We ran evGW@r²SCAN on TeAsI (space group P21/m) (+2.4% biaxial strain in the (100) plane, other dimensions held) and found that its calculated min. direct gap is 1.515 eV.

When C$_{30}$H$_{32}$N$_{2}$O$_{2}$ (space group No. 2) (at 4 GPa) is calculated with rVV10 (remark: doubtful: the cell isn't fully relaxed), the lowest q = 0 optical phonon frequency ν$_{opt}$ (minus sign if imaginary) is 71.38 cm^-1.

We ran HLE16 on Al$_{2}$InAs$_{3}$ (space group No. 8) (Imm2 order) and found that its median of the optical transition energies is 4.588 eV.

We ran MACE-MPA-0 (machine-learned potential) on Ge$_{2}$ZnS$_{2}$Te (space group No. 164) (remark: without LO-TO splitting) and found that its highest-frequency Γ mode without LO–TO splitting is 228 cm^-1.

When Zr$_{2}$OF$_{5}$ (space group No. 44) (on the lattice of Ti2OF5) is calculated with DFT-r2SCAN, the electronic density of states near the Fermi level (within about 0.2 eV) is 0.625 states/eV per atom.

When SrMgCu4Sn2 (space group R-3m) is calculated with DFT-r2SCAN, the calculated energy band gap is 0.00 eV.

When Al$_{4}$BaO$_{7}$ (space group No. 15) (+3.6% uniaxial strain along [001], other dimensions held) is calculated with DFT-HSE06, the calculated min. direct gap is 5.466 eV and the σ$_{uniaxial}$ (tensile > 0) is 6.906 GPa.

We ran MACE-MPA-0 (machine-learned potential) on AlPt$_{6}$Hf (space group No. 38) and found that its lowest q = 0 optical phonon frequency ν$_{opt}$ (minus sign if imaginary) is 37.39 cm^-1.

When BeZn3S2Se2 (space group R3m) is calculated with PET-MAD-S 1.6+D3(BJ) (machine-learned potential), the E$_{form}$ is -0.97 eV/atom.

We ran rev-vdW-DF2 on Sn$_{3}$Nb$_{2}$S$_{2}$Se$_{8}$ (space group No. 156) and found that its E$_{form}$ is -0.53 eV/atom.

We ran SOGGA11 on Al$_{2}$Ga$_{3}$P$_{4}$As (space group No. 160) and found that its effective mass of electrons is 0.30 mₑ.

We ran DFT-r2SCAN on GaSr$_{2}$Te$_{4}$ (space group No. 11) (remark: doubtful: the result may have an error that comes from the set-up or the analysis) and found that its mean first-shell distance ⟨R⟩ for the Sr site is 3.560 angstrom.

We ran DFT-PBEsol on double perovskite TaLa$_{2}$LiO$_{6}$ and found that its calculated energy band gap is 3.90 eV.

We ran r²SCAN+D3(BJ) on SnWMo$_{2}$S$_{8}$ (space group No. 38) (remark: doubtful: it includes the strain energy of another functional's geometry) and found that its E$_{form}$ is -0.60 eV/atom.

When hafnium germanate (space group No. 65) is calculated with DFT-PBEsol, the absorption edge at α = 10 μm⁻¹ is 4.854 eV, the power reflection coefficient at 589 nm is 14.90 %, the optical constant n at 589 nm is 2.257, the Im(ñ) at 589 nm is 0.020, the Im(ñ) at 193 nm is 1.409 and the lowest q = 0 optical phonon frequency ν$_{opt}$ (minus sign if imaginary) is 132.0 cm^-1.

When HgCdCu$_{4}$Br$_{8}$ (space group No. 38) is calculated with PET-OMat-S (machine-learned potential), the average volume per atom is 28.6 A^3/atom.